r2SCAN on r2SCAN+rVV10 geometries gives La on the Hf sublattice paired with a missing O atom at the 180° ferroelectric domain wall on (010) in polar orthorhombic (Pca2₁) HfO₂ (opposite sign of tetragonal distortion in the two domains, no polar-layer offset, local Pbca structure, defect of charge +1 at fractional coordinates (0, 0, 0) and (0.25, -0.25, 0.25) of the paraelectric parent, 3-coordinated oxygen site, wall area 53 Å² per defect, oxygen crosses the cation plane as the wall moves) (remark: not checked against measurements; the defect's form is only metastable; uncorrected for its images' field, which can attract the wall) a barrier for the wall to step through the defect (easier direction) of 0.783 eV, a barrier for the wall to step through the defect (harder direction) of 0.969 eV, a highest overall climb for the wall to pass the defect (easier direction) of 1.042 eV and a highest overall climb for the wall to pass the defect (harder direction) of 1.111 eV.
r2SCAN + SOC gives B20 rhodium silicide (space group P2₁3) (at the r2SCAN equilibrium geometry) a product ρλ of resistivity and mean free path (constant mean free path) of 78.1 ×10⁻¹⁶ Ω m².
LDA predicts that polar orthorhombic (Pca21) ZrO₂ with In on 6.25% of the cation sites and compensating vacancies on 1.56% of the O sites (relaxed lattice parameters and positions (zero stress), one Zr₃₀In₂O₆₃ SQS, no configurational averaging) (remark: not checked against measurements) has a Hill bulk modulus of 222 GPa and a Hill shear modulus of 101 GPa.
ωB97X-D3(BJ) gives gaseous MgClBr (name: bromochloromagnesium) a zero-point energy of 0.066 eV.
binary-encounter-Bethe (BEB) theory on Hartree-Fock orbitals with an ωB97M-V threshold gives gaseous Ru(chd)(CO) (name: carbonyl(1,3-cyclohexadiene)ruthenium) (remark: not checked against measurements; Hartree-Fock's electronic state may differ from DFT's) a total electron-impact ionization cross section at 50 eV of 21.3 Å², a total electron-impact ionization cross section at 70 eV of 22.6 Å², a total electron-impact ionization cross section at 100 eV of 22.2 Å², a total electron-impact ionization cross section at 200 eV of 17.9 Å², a total electron-impact ionization cross section at 500 eV of 10.7 Å² and a total electron-impact ionization cross section at 1000 eV of 6.50 Å².
r2SCAN+rVV10//rev-vdW-DF2 gives the dissociation of adsorbed SiHF₂ into adsorbed SiHF and F on Mo(110) (remark: not checked against measurements) a reaction energy (each species adsorbed separately) of -0.19 eV.
HISS predicts that nitrogen incorporated in place of oxygen in the amorphous InGaZnO₄ network (O site, original bond lengths Zn–O 1.97 Å, Ga–O 2.01 Å, In–O 2.11 and 2.54 Å) (remark: a learned potential made the glass; not checked against measurements, and a related check on crystals missed; one site in one model) has a reaction energy of filling the O vacancy (negative if favourable) (from ½N2, charge 0 when empty and -1 when filled, Fermi level at the conduction band minimum) of 0.10 eV and a reaction energy of filling the O vacancy (negative if favourable) (from ½N2, charge +2 when empty and -1 when filled, Fermi level at the conduction band minimum) of -0.93 eV.
r2SCAN + SOC + Boltzmann transport with a constant relaxation time gives CaPtGe₂ (space group Immm) (crystal structure from r²SCAN, cell edges a, b, c in order of increasing length) (remark: the same calculation in r2SCAN missed its lab check on Hall coefficients for a constant mean free path; a component's sign depends on the scattering that is assumed; so anisotropic that a polycrystal's value can lie far from the mean) an ordinary weak-field Hall coefficient at 295 K (negative if electron-like) (field along a) of -1.40 ×10⁻¹⁰ m³/C, an ordinary weak-field Hall coefficient at 295 K (negative if electron-like) (field along b) of 2.88 ×10⁻¹⁰ m³/C, an ordinary weak-field Hall coefficient at 295 K (negative if electron-like) (field along c) of 0.959 ×10⁻¹⁰ m³/C and an ordinary weak-field Hall coefficient at 295 K (negative if electron-like) (averaged over directions) of 0.815 ×10⁻¹⁰ m³/C.
vdW-DF2 predicts that RuO₄ adsorbed on the clean Rh(111) surface (molecular adsorption, coverage 1.01 nm⁻²) (remark: partly dissociated, with a bond stretched by over 18%; at best metastable, as a reacted form is lower in r2SCAN+rVV10) has a shortest bond from adsorbate Ru to surface Rh of 2.50 Å.
RPBE gives the Σ3 (110)/(114)[1-10] asymmetric tilt grain boundary in CsCl-type RuAl (remark: not checked against measurements) a work of separation of 3.10 J/m².
B2GP-PLYP-D3(BJ)//ωB97X-D3(BJ) predicts that the gas-phase dissociative electron attachment e⁻ + LaCl3(NCMe) → LaCl2(NCMe) + Cl⁻ (NCMe: acetonitrile) (remark: not checked against measurements) has a thermochemical threshold energy at 0 K of 1.66 eV.
unimolecular rate theory on ωB97M-V//PBE0-D3(BJ) gives gaseous Rh(acac)3 (10 Pa in 100 Pa of N2, acac: acetylacetonate) (remark: this method missed its lab check on main-group rates) a log10 of an upper bound on the total one-step unimolecular decomposition rate in s⁻¹ (100 °C) of -16.6, a log10 of an upper bound on the total one-step unimolecular decomposition rate in s⁻¹ (200 °C) of -8.3, a log10 of an upper bound on the total one-step unimolecular decomposition rate in s⁻¹ (300 °C) of -3.0, a log10 of an upper bound on the total one-step unimolecular decomposition rate in s⁻¹ (400 °C) of 0.8 and a temperature at which an upper bound on the total one-step unimolecular decomposition rate reaches 0.01 s⁻¹ of 325 °C.
CCSD(T)//ωB97X-D3(BJ) predicts that the gas-phase dissociative ionization e⁻ + Te(NMe2)(OH) → Te(OH)⁺ + NMe2 + 2 e⁻ (remark: not checked against measurements) has a thermochemical threshold energy at 0 K of 10.62 eV.
r2SCAN+rVV10 gives polar orthorhombic (Pca21) HfO2 with Sm on 6.25% of the cation sites and compensating vacancies on 1.56% of the O sites (stress-free, one quasi-random Hf30Sm2O63 cell, single domain, axis 1 the long one and 3 along the polarization as counted from fluorite) a clamped-ion piezoelectric constant e33 of 0.58 C/m², an internal-strain part of the piezoelectric constant e33 of -2.05 C/m² and a clamped-ion elastic constant C33 of 440 GPa.
rev-vdW-DF2//r2SCAN+rVV10 gives the reaction Hf(CH3)2* + F* + CH4(g) → Hf(CH3)3* + HF(g) at a top Hf atom (originally bonded to 5 F and 1 O) on amorphous HfO₂ with 6.7×10¹⁴ F atoms/cm² (surface area of 1.19 nm² per cell) (remark: not checked against measurements; a state may be metastable; one patch of a glass that a learned potential made; the surface is metastable, as it has a lower form) a reaction energy of the ligand's uptake of 2.65 eV.
r²SCAN gives the Bᵢ defect in scandium trialuminide (space group Pm3̄m) (in 1 bar B₂H₆ + 1 bar H₂, provided no compound precipitates) (remark: not checked against measurements; beyond the dilute limit, so only a formal value) a log10 of the solubility in B atoms per host atom (800 °C) of -1.9.
PBEsol predicts that a random distribution of interstitial nitrogen in tungsten (space group Im3̄m) (c = 6.0/100 per lattice site) has a shortest distance from N to the nearest N of 2.88 Å, a shortest distance from N to the nearest W of 1.91 Å and a shortest distance from W to the nearest W of 2.50 Å.
RPBE//rev-vdW-DF2 predicts that the reaction CH3CCH* → CH3CC* + H* on Co(0001) (remark: not checked against measurements) has a reaction energy (each species adsorbed separately) of 0.27 eV.
HSE06 + transition-state theory with a kT/h prefactor gives a Ga dangling bond (backed by three N) near the interface of SiO2 on the polar faces of GaN (0.7 Å into the GaN from interface 1, the Ga face, (0001), of GaN against SiO2, total charge 0, reaction: Ga• + H2 → Ga-H + H) (remark: one path at one site in one model; the released atom ends up bonded, not free; more than one step, with one saddle converged; the reactants have a lower arrangement; not checked against measurements) a log10 of the zero-point-corrected forward rate per second (at 125 °C) of 5.7 and a log10 of the zero-point-corrected forward rate per second (at 400 °C) of 8.9.
r2SCAN ΔSCF on r2SCAN+rVV10 geometries gives an F atom (bonded to Hf; one of 3 alike) of intact adsorbed HfF4 on amorphous Al2O3 with 7.2 OH per nm² (coverage 0.90 per nm²) (remark: its lab check passed, but had no case like this; one small patch, and a learned potential made the glass; the surface is metastable, as it has a lower form; a bond of the surface opens) a core-level F 1s binding energy (from the vacuum level of the adsorbate-free surface, calibrated to one measured line) of 689.17 eV.
ωB97M-V/SMD//B3LYP-D4 predicts that the third transition state in the aqueous cleavage of the Si-N bond of SiCl(OH)2-NHSiH3 (a cluster model of nitride with leftover Cl) by water (helped by H3PO4) (3 further explicit waters, etchant at 1 mol/L, associative path; at this point: Si-N breaks) has a Si-N Wiberg bond order (bond to the leaving group) of 0.10, an intrinsic atomic orbital charge on the central Si of 1.77 e and an intrinsic atomic orbital charge on the leaving N of -1.00 e.
optB88-vdW on rev-vdW-DF2 geometries gives an ordered monolayer of the amine C8H19N (R-NH2 → RNH2*, R = octyl) on adsorbate-free Cu(111) surface (5.21 × 10¹⁴ molecules/cm², 2 per cell) (remark: not checked against measurements; noisy by about 0.05 eV) a work function of the uncoated surface of 5.08 eV.
r2SCAN+rVV10 gives a freestanding (011)-oriented ZrO₂ thin film 8 cation layers thick, cut from the ferroelectric orthorhombic Pca2_1 phase (polarization along c, per 38 Å² cell: 1 H₂O on each side, 1 H⁺ removed from the positive side and added to the negative side) (remark: not checked against measurements) a mean cation Bader charge in cation layer 7 (counted from the polarization's positive face) of 2.68 e and a mean cation Bader charge in cation layer 8 (counted from the polarization's positive face) of 2.65 e.
r2SCAN+rVV10 predicts that wurtzite AlN with Gd on 33.3% of the cation sites ((0001) film at -3% biaxial strain, one quasi-random Al32Gd16N48 cell) has a density of 5.688 g/cm³, an effective polar phonon frequency (perpendicular to c) of 525 cm-1 and an effective polar phonon frequency (along c) of 488 cm-1.